First-principles data

La4BiAs2 (P21/m, No. 11), Pb substituting for As, 1-in-8 replacement | DFT (r2SCAN) | unit cell dimension a 4.467 Å | b 14.68 Å | length of lattice vector c 7.568 Å | average nearest-neighbor distance at the 6-coordinate dopant site 3.190 Å | lattice volume change on a per-atom basis 1.859 %
Au4Ag7Sb (C2/m, No. 12) | MS1 | electronic density of states near the Fermi level (within about 0.4 eV) 0.261 states/eV per atom